Computed values

Calculations on a Zn atom (bonded to 4 O; 3.47 Å from the defect) at interstitial H (charge -1; as a hydroxyl; nearest metals Zn at 2.5 Å, Zn at 2.5 Å, Zn at 2.7 Å, In at 2.9 Å and Zn at 3.1 Å) in a-InZnO (In:Zn = 1:2) with r²SCAN (remark: such values missed their lab check; a learned potential made the glass; it may ionize in a larger cell; metals trap two of the electrons, and in HSE06 such forms are almost never as stable as charge +1; includes a lasting rearrangement of the glass) yield an electric quadrupole interaction constant C_Q(⁶⁷Zn) of -11.7 MHz and an asymmetry parameter η of the electric field gradient tensor of 0.74. Calculations on an O atom (bonded to 1 Ga and 2 Zn; 2.73 Å from the defect) at interstitial H (charge +1; as a hydroxyl; nearest metals Ga at 2.5 Å, Zn at 2.5 Å, Ga at 2.7 Å, Ga at 3.4 Å and In at 3.4 Å) in amorphous InGaZnO4 quenched at 270 K/ps with LAK on r2SCAN geometries (remark: such values missed their lab check; a learned potential made the glass) yield a ¹⁷O quadrupole coupling constant (C_Q) of 3.43 MHz. With r2SCAN+rVV10, we obtain for the reaction Cl* + H* → HCl(g) (recombinative desorption) at neighbouring atoms of two dimers in one row (Ge-Cl and Ge-H) on otherwise clean Ge(001)-2×1 under −1.5% in-plane strain (2.48 nm² cell) (remark: this method missed its lab check on barriers) an activation barrier of 1.34 eV, a reverse barrier height with respect to the products in their adsorbed state of 0.00 eV and an overall energy barrier including desorption (largest rise from any state to a later one) of 1.75 eV. Calculations on an O atom (bonded to 1 In and 2 Ga; 2.74 Å from the defect) at an O vacancy (charge +2; the missing O was bonded to 2 In and 1 Ga; nearest metals In at 2.4 Å, In at 2.5 Å, Ga at 3.0 Å, In at 3.2 Å and Ga at 3.4 Å) in a-InGaO (In:Ga = 3:1) with r²SCAN (remark: not checked against measurements; a learned potential made the glass; without the cell's charged background, about 0.2 eV higher per unit of positive charge; with the core hole its sign may differ) yield an O 1s XPS binding energy shift (initial-state approximation) referenced to the mean of all O sites in the defect-free film of 0.14 eV and an initial-state O 1s core-level binding energy shift relative to the same atom in the defect-free structure of 0.13 eV. With optB86b-vdW, we obtain for a bilayer of α-In2Se3-type In2S3 (fourfold side up) on α-In2Se3-type In2S3 (fourfold side down) sliding from AbBcA BaCcB to AbBcA CbAaC stacking (sites lettered from the bottom, anions in capitals) (remark: not checked against measurements; a layer's own planes slip at some shifts, so it may keep its form only by symmetry; sensitive to the choice of valence shells) an interlayer BE of 19.88 meV Å⁻² and an ideal interlayer shear strength of 391 MPa. With rev-vdW-DF2, we obtain for SiHCl3(a) → SiHCl2(a) + Cl(a) on the Ni(111) facet (remark: this method missed its lab check; it probably has a faster way to split; the saddle is mainly another motion than the bond's breaking) an intrinsic activation energy of the surface step, from the adsorbed reactant of 0.31 eV and an apparent activation energy relative to the gas-phase reactant of -0.12 eV. With rev-vdW-DF2, we obtain for CCHCC_ads on ruthenium (10-11) a net Bader charge of the adsorbate of -1.15 e, a ΔΦ (after minus before adsorption) at one adsorbate per 0.93 nm² of -0.19 eV and an ω_max of the adsorbate (harmonic) of 3058 1/cm. With r²SCAN, we obtain for an oxygen monovacancy paired with carbon at the oxygen position in sapphire (alumina) (in the lowest form on its migration path) (remark: a rival form or path lies close; not checked against measurements) a minimum principal component of the elastic dipole tensor, charge state -2, Fermi level at the valence band maximum (positive for expansion) of 4.3 eV, an intermediate principal value of the force dipole tensor (elastic dipole, positive for dilation of the crystal) in the -2 charge state, EF at the valence band top of 21.2 eV and a P_max(q = -2, EF = E_VBM), largest eigenvalue of the elastic dipole tensor (positive = expansion) of 23.6 eV. Calculations on the band of the symmetric C-H stretch of CH3 bonded to Si (2 modes per cell) at the reacting site after the step O-H* + SiMe3(NMe2) → O-SiMe2(NMe2)* + CH4 on amorphous SiO2 with 4.1 OH per nm² (1.5 nm² cell) with GGA-PBEsol (remark: not checked against measurements; one small patch, and a learned potential made the glass; the product may have lower forms) yield an integrated IR absorption intensity per cell, polarised along the surface normal of 1.8 km/mol. Calculations on bis(ethylcyclopentadienyl)ruthenium adsorbed on a full inhibitor layer of ethanol (bound by EtOH + OH* → C2H5O* + H2O; 5.9 per nm²) on a-HfO2 (6.7 OH/nm²) (1.19 nm² cell, gas at 10 Pa) with transition-state theory on HSE06-D3(BJ)//r2SCAN+rVV10 (remark: not checked against measurements; one patch of a glass that a learned potential made; with estimated vibrations) yield a log₁₀ of the equilibrium fractional surface coverage of the undissociated molecule at 250 °C, reactions excluded of -6.9. Calculations on SrAu2In2 [Pnma] (r2SCAN structure, axes b < a < c) with GGA-PBEsol yield a Sharvin conductance per unit area through the (111) plane of 0.427 ×10¹⁵ S/m². With transition-state theory on r2SCAN+rVV10, we obtain for the reaction SiHCl3(g) → SiHCl2* + Cl* (dissociative adsorption; the two halves go to the two atoms of one dimer) at whichever two nearby dimer atoms give the lowest path (bare Ge and bare Ge) on clean Ge-terminated Si(001)-(2×1) (three Ge layers) (2.36 nm² cell) (remark: this method missed its lab check on barriers) a log10 k_ads→TS (k in s⁻¹) at 800 °C of 9.7 and a log10 k_ads→TS (k in s⁻¹) at 1000 °C of 10.0. With HSE06, we obtain for a vacancy of O next to a vacancy of O in alpha-quartz GeO2 [P3121] (in its lowest form at each charge) (remark: the supercell may bias an open shell's anisotropy; not checked against measurements) a strain derivative of the defect formation energy, dE_f/dε, for biaxial tension in the (001) plane, q = -1, EF at the VBM of 0 meV/%, a rate of change of the formation energy with uniaxial-stress tensile strain along [100], q = -1, Fermi energy at the valence band edge, lowest value over orientations of -1 meV/% and a maximum strain derivative of the defect formation energy over orientations, uniaxial tension along [100], charge state -1, Fermi level at the VBM of 3 meV/%. Calculations on the gas-phase reaction HfCp(OtBu)3 → HfCp(OtBu)2 + OtBu with a collision-limit estimate on PBE0-D3(BJ) (remark: not checked against measurements) yield a log10(k∞,max/s⁻¹) at 200 °C of -30.1, a log10(k∞,max/s⁻¹) at 300 °C of -21.3 and a log10(k∞,max/s⁻¹) at 400 °C of -15.1. Calculations on the reaction [C2H6N]* + Hf(MeCp)2Me(OMe) → Me* + [C2H6N]Hf(MeCp)2(OMe) (Hf(MeCp)2Me(OMe) = methoxo(methyl)bis(methylcyclopentadienyl)hafnium) at a full inhibitor layer of bis(dimethylamino)dimethylsilane (bound by SiMe2(NMe2)2 → SiC4H12N* + C2H6N*; 1.3 per nm²) on clean W(110) (1.48 nm² cell, gas at 10 Pa) with transition-state theory on optB88-vdW//r2SCAN+rVV10 (remark: not checked against measurements; from a constrained structure, not a true saddle; the final products' energy is unknown; with estimated vibrations) yield a log10 of the net turnover frequency in s⁻¹ at 150 °C, neglecting competing reactions of -23.3, a log10 of the net turnover frequency in s⁻¹ at 250 °C, neglecting competing reactions of -19.9 and a log10 of the net turnover frequency in s⁻¹ at 350 °C, neglecting competing reactions of -17.5. With PW6B95-D3(BJ)//ωB97X-D3(BJ), we obtain for the homogeneous gas-phase silylation step SiH3Cl + SiH4 → Si2H6 + HCl (remark: not checked against measurements) a ΔH_rxn at 298 K of 87.0 kJ/mol. Calculations on the reaction Si-CH3 + NH3 → Si-NH2 + CH4 of one molecule with one Si-CH3 bond in carbon-doped oxide (SiCOH) with one CH3 for every three Si (amorphous Si30C10O55H30 model) (at one 1.84 Å bond picked for a low transition state, with the attacked Si bonded to 3 O and 1 C, and the leaving C to 3 H and 1 Si at angles of 107°, 113° and 114° to the bond) with PBE0-D3(BJ) on r2SCAN+rVV10 geometries (remark: not checked against measurements; the glass is a bond-switching model) yield an initial-state energy (molecule next to the bond) referenced to the free gas and the bare glass of 0.01 eV. With B2GP-PLYP-D3(BJ)//ωB97X-D3(BJ), we obtain for the gas-phase dissociative ionization e⁻ + BMe(OH)2 → BMe(OH) + OH⁺ + 2 e⁻ (remark: not checked against measurements) a thermochemical threshold Eth(0 K) of 19.18 eV. Calculations on LiNbO3 (lithium niobate) [R3c] (LiNbO3-type structure, in shear on (0001) along [2-1-10], other stresses relaxed) with r²SCAN yield a normal strain εn across the shear plane at γ = 1.4% of 0.0 %, a normal strain εn across the shear plane at γ = 3.5% of 0.1 %, a normal strain εn across the shear plane at γ = 7% of 0.4 %, a normal strain εn across the shear plane at γ = 10.5% of 0.9 %, a normal strain εn across the shear plane at γ = 12.2% of 1.2 % and a normal strain εn across the shear plane at γ = 14% of 1.7 %. With ωB97M-V//ωB97X-D3(BJ), we obtain for the CrO2F + F⁻ channel of DEA to gaseous CrO2F2 (remark: not checked against measurements; unsure, as CCSD(T) disagrees; the double hybrid and the other functionals disagree) a thermochemical threshold Eth(0 K) of 0.73 eV. Calculations on F on C's site next to a vacancy of Si in 4H-SiC [P63mc] (on the hexagonal site of Si and the quasi-cubic site of C, net spin 2 μB at charge +1 and 1 μB at charge 0, in a metastable form at charge 0) with DD-r2SCAN (remark: such barriers missed their lab check, and real ones can be far lower) yield a Marcus barrier for electron capture in charge state +1 of 0.98 eV, an Eb,p (classical, CC diagram, q = 0 before capture) of 2.02 eV and a Marcus hole-capture barrier, q = 0 of 1.54 eV. Calculations on a Ga atom (bonded to 4 O at 1.83 to 1.89 Å) (the 3rd highest in coupling of 3 such) in a-InGaO (In:Ga = 1:5) (defect-free, quenched sample 1) with r2SCAN with semicore states (remark: such values missed their lab check; a learned potential made the glass) yield a C_Q(⁷¹Ga) of -13.6 MHz. With r2SCAN + spin-orbit coupling + Boltzmann transport with a constant relaxation time, we obtain for Nb5Ga13 [Cmmm] (r2SCAN structure, axes c < a < b) (remark: the same calculation in r2SCAN missed its lab check on Hall coefficients for a constant mean free path; so anisotropic that a polycrystal's value can lie far from the mean) an ordinary Hall coefficient for B ∥ a and ωcτ ≪ 1 at 295 K (RH < 0 for electrons) of 2.73 ×10⁻¹⁰ m³/C, an ordinary low-field Hall coefficient RH for B ∥ b at 295 K (negative for electrons) of 7.84 ×10⁻¹⁰ m³/C, an initial slope dρ_H/dB of the ordinary Hall resistivity at 295 K for B ∥ c (negative if electron-like) of 5.08 ×10⁻¹⁰ m³/C and an orientationally averaged weak-field ordinary Hall coefficient at 295 K of 5.22 ×10⁻¹⁰ m³/C. Calculations on the surface reaction CH3N(CH3)CH2CH_ads → N(CH3)2_ads + CH2CH_ads on CoSi2(111), Si termination with RPBE//rev-vdW-DF2 (remark: not checked against measurements) yield an energy of reaction with all species adsorbed separately of 0.07 eV.